Computed values

hydrogen-passivated Si(111) surface with one H per outermost Si atom, surface Si atom (bonded to 2 Si, and to 2 O of the adsorbate; 0.7 Å above the adsorbate-free surface's top heavy atom) beside reacted H2O2 (split into 2 × OH (on Si)), at a coverage of 0.87/nm² by r2SCAN ΔSCF on r2SCAN+rVV10 geometries (remark: other products may be lower) -> Si 2p3/2 binding energy (referenced to the vacuum level of the adsorbate-free surface, calibrated to one measured line) 105.53 eV, Si 2p3/2 relative binding energy (substrate line set to zero) 1.54 eV, Si 2p3/2 initial-state shift vs. the substrate line 0.82 eV, Si 2p3/2 core-level shift from the substrate line (final-state part only) 0.72 eV